r²SCAN run on TiV₂Sn (space group Ama2) finished: n(Ti 3d) per atom summed over filled states = 3.0, centroid of the occupied Ti 3d PDOS (EF = 0) = -1.59 eV, n(V 3d) per atom summed over filled states = 4.0, centroid of the occupied V 3d PDOS (EF = 0) = -1.56 eV, n(Sn 5s) per atom summed over filled states = 1.3, centroid of the occupied Sn 5s PDOS (EF = 0) = -8.57 eV
r²SCAN run on Ti₂PdPt (space group Cmmm) finished: n(Ti 3d) per atom summed over filled states = 2.8, centroid of the occupied Ti 3d PDOS (EF = 0) = -2.01 eV, n(Pd 4d) per atom summed over filled states = 9.2, centroid of the occupied Pd 4d PDOS (EF = 0) = -3.88 eV, n(Pt 5d) per atom summed over filled states = 8.9, centroid of the occupied Pt 5d PDOS (EF = 0) = -4.19 eV
r²SCAN run on YCo₂BP (space group I4mm) finished: n(Y 4d) per atom summed over filled states = 2.2, centroid of the occupied Y 4d PDOS (EF = 0) = -3.41 eV, n(Co 3d) per atom summed over filled states = 7.9, centroid of the occupied Co 3d PDOS (EF = 0) = -2.46 eV, n(B 2p) per atom summed over filled states = 2.5, centroid of the occupied B 2p PDOS (EF = 0) = -3.79 eV
r²SCAN run on LaRh₆GeSi₃ (space group P-6m2) finished: n(Ge 4s) per atom summed over filled states = 1.3, centroid of the occupied Ge 4s PDOS (EF = 0) = -9.93 eV, n(Ge 4p) per atom summed over filled states = 2.7, centroid of the occupied Ge 4p PDOS (EF = 0) = -4.64 eV, n(Si 3p) per atom summed over filled states = 2.6, centroid of the occupied Si 3p PDOS (EF = 0) = -4.14 eV
r²SCAN run on Ir2PdGa3 (space group P4/mmm) finished: n(Ga 4p) per atom summed over filled states = 2.1, centroid of the occupied Ga 4p PDOS (EF = 0) = -5.07 eV
r²SCAN run on Zr₄Mn₂In₅ (space group P2/m) finished: n(In 5p) per atom summed over filled states = 2.2, centroid of the occupied In 5p PDOS (EF = 0) = -2.80 eV
r²SCAN run on Ag₅Au₂Al (space group Pbam) finished: n(Ag 4d) per atom summed over filled states = 9.9, centroid of the occupied Ag 4d PDOS (EF = 0) = -4.88 eV, n(Au 5d) per atom summed over filled states = 9.7, centroid of the occupied Au 5d PDOS (EF = 0) = -4.82 eV, n(Al 3p) per atom summed over filled states = 2.6, centroid of the occupied Al 3p PDOS (EF = 0) = -3.95 eV
r²SCAN run on LaCuZnGe₂ (space group I-4m2) finished: n(Zn 3d) per atom summed over filled states = 9.9, centroid of the occupied Zn 3d PDOS (EF = 0) = -8.24 eV, n(Ge 4s) per atom summed over filled states = 1.4, centroid of the occupied Ge 4s PDOS (EF = 0) = -9.41 eV, n(Ge 4p) per atom summed over filled states = 3.3, centroid of the occupied Ge 4p PDOS (EF = 0) = -3.57 eV
r2SCAN+rVV10 run on RbTlSnS₃ (space group Cmcm) finished: n(Rb 4p) per atom summed over filled states = 6.0, mean energy of the filled rubidium 4p states measured from the valence band edge = -10.30 eV, n(Tl 6s) per atom summed over filled states = 1.9, mean energy of the filled thallium 6s states measured from the valence band edge = -3.84 eV, n(Tl 6p) per atom summed over filled states = 0.9, n(Sn 5s) per atom summed over filled states = 1.2
r²SCAN run on Cu₃Ag₅ (space group P4mm) finished: n(Cu 3d) per atom summed over filled states = 9.8, centroid of the occupied Cu 3d PDOS (EF = 0) = -2.70 eV, n(Ag 4d) per atom summed over filled states = 9.9, centroid of the occupied Ag 4d PDOS (EF = 0) = -4.92 eV
r²SCAN run on La₂Rh₄SnP₃ (space group P-4m2) finished: n(La 5d) per atom summed over filled states = 2.2, centroid of the occupied La 5d PDOS (EF = 0) = -2.90 eV, n(La 4f) per atom summed over filled states = 0.2, centroid of the occupied La 4f PDOS (EF = 0) = -2.15 eV, n(Rh 4d) per atom summed over filled states = 8.3, centroid of the occupied Rh 4d PDOS (EF = 0) = -3.00 eV
r²SCAN run on Ag₃Mo₂O₈ (space group Cmce) finished: n(Ag 4d) per atom summed over filled states = 9.7, centroid of the occupied Ag 4d PDOS (EF = 0) = -2.09 eV, n(Mo 4d) per atom summed over filled states = 3.5, centroid of the occupied Mo 4d PDOS (EF = 0) = -4.80 eV, n(O 2p) per atom summed over filled states = 4.8, centroid of the occupied O 2p PDOS (EF = 0) = -3.39 eV
r²SCAN run on Hf₂NbSi₂ (space group P4/mbm) finished: n(Hf 5d) per atom summed over filled states = 3.2, centroid of the occupied Hf 5d PDOS (EF = 0) = -2.35 eV, n(Nb 4d) per atom summed over filled states = 4.3, centroid of the occupied Nb 4d PDOS (EF = 0) = -1.71 eV, n(Si 3p) per atom summed over filled states = 2.9, centroid of the occupied Si 3p PDOS (EF = 0) = -3.42 eV
r²SCAN run on La₂Ru₃Ge₅ (space group Ibam) finished: n(La 5d) per atom summed over filled states = 2.2, centroid of the occupied La 5d PDOS (EF = 0) = -2.79 eV, n(La 4f) per atom summed over filled states = 0.2, centroid of the occupied La 4f PDOS (EF = 0) = -1.83 eV, n(Ru 4d) per atom summed over filled states = 7.4, centroid of the occupied Ru 4d PDOS (EF = 0) = -2.26 eV
r2SCAN+U run on CaLa3Co2O8 (space group Cm) finished: n(O 2p) per atom summed over filled states = 5.0, mean energy of the filled oxygen 2p states measured from the valence band edge = -2.94 eV
r²SCAN run on LaY₂Sc₂ (space group P4/mbm) finished: n(Sc 3d) per atom summed over filled states = 1.6, centroid of the occupied Sc 3d PDOS (EF = 0) = -0.80 eV
r2SCAN+rVV10 run on Li₂Y₂PaSe₆ (space group C2/m) finished: n(Y 4d) per atom summed over filled states = 1.8, n(Pa 6d) per atom summed over filled states = 2.4, n(Pa 5f) per atom summed over filled states = 1.8, mean energy of the filled protactinium 5f states measured from the valence band edge = -1.08 eV, n(Se 4p) per atom summed over filled states = 4.7, mean energy of the filled selenium 4p states measured from the valence band edge = -3.22 eV
r²SCAN run on CaThN₂ (space group I4₁/amd) finished: n(Th 6d) per atom summed over filled states = 1.9, mean energy of the filled thorium 6d states measured from the valence band edge = -2.00 eV, n(Th 5f) per atom summed over filled states = 0.7, mean energy of the filled thorium 5f states measured from the valence band edge = -1.15 eV, n(N 2p) per atom summed over filled states = 4.2, mean energy of the filled nitrogen 2p states measured from the valence band edge = -1.36 eV
r²SCAN run on La3Pd4Ga2 (space group C2/m) finished: n(La 5d) per atom summed over filled states = 2.0, centroid of the occupied La 5d PDOS (EF = 0) = -2.27 eV, n(La 4f) per atom summed over filled states = 0.2, centroid of the occupied La 4f PDOS (EF = 0) = -2.09 eV, n(Pd 4d) per atom summed over filled states = 9.2, centroid of the occupied Pd 4d PDOS (EF = 0) = -3.43 eV
r²SCAN run on Mn₄ZnC₂As (space group P-6m2) finished: n(Mn 3d) per atom summed over filled states = 5.7, centroid of the occupied Mn 3d PDOS (EF = 0) = -2.82 eV, n(Zn 3d) per atom summed over filled states = 10, centroid of the occupied Zn 3d PDOS (EF = 0) = -7.22 eV, n(C 2p) per atom summed over filled states = 3.5, centroid of the occupied C 2p PDOS (EF = 0) = -5.03 eV
r²SCAN run on Sc₃Zr (space group P-6m2) finished: n(Sc 3d) per atom summed over filled states = 1.8, centroid of the occupied Sc 3d PDOS (EF = 0) = -0.93 eV, n(Zr 4d) per atom summed over filled states = 3.2, centroid of the occupied Zr 4d PDOS (EF = 0) = -1.16 eV
r2SCAN+rVV10 run on NH4SmHP3O10 (space group P-1) finished: n(P 3p) per atom summed over filled states = 1.1, mean energy of the filled phosphorus 3p states measured from the valence band edge = -5.25 eV, n(O 2p) per atom summed over filled states = 5.0, mean energy of the filled oxygen 2p states measured from the valence band edge = -2.67 eV
r²SCAN run on La8Ru3Ir2 (space group C2/m) finished: n(Ir 5d) per atom summed over filled states = 8.0, centroid of the occupied Ir 5d PDOS (EF = 0) = -2.62 eV
r²SCAN run on BaIr2GeAs (space group I4mm) finished: n(Ge 4p) per atom summed over filled states = 3.1, centroid of the occupied Ge 4p PDOS (EF = 0) = -3.76 eV, n(As 4s) per atom summed over filled states = 1.7, centroid of the occupied As 4s PDOS (EF = 0) = -12.22 eV, n(As 4p) per atom summed over filled states = 3.7, centroid of the occupied As 4p PDOS (EF = 0) = -4.80 eV